- Cd<sub>4</sub>BeSe<sub>2</sub>Te<sub>3</sub> (Imm2, No. 44): PET-OMat-S (machine-learned potential) volume 30.8 Å³/atom